We ran r2SCAN+rVV10 on a Ru atom (in C5H5Ru; bonded to 5 C, and to 4 Al of the surface) of the adsorbed product of the step RuCp2 → Ru(C5H5)* + C5H5* on bare Al(111) (coverage 0.91 per nm²) (remark: the product may have lower forms) and found that its smallest bond length d(Ru–C) is 2.24 Å, its maximum Ru–C bond length is 2.27 Å, its minimum Ru–Al bond distance to the substrate is 2.36 Å, its distance from Ru to the farthest surface Al atom bonded to it is 2.66 Å and its height above the topmost non-hydrogen atom of the adsorbate-free surface is 1.5 Å.